Simulation summary

formula  space group  system  theory  remark  calculated band gap [eV]
monoclinic IrCaO4 (010)  P21/c  7.7 Å slab  HSE06  doubtful  0.84
tetragonal Co2CaBaO5  P4/mmm  -  PBEsol  -  0.00
tetragonal Ti2HfC3 (100)  I4/mmm  9.4 Å slab  HSE06  -  0.00
tetragonal RhMo2Ti2  I4/mmm  -  HSE06  -  0.00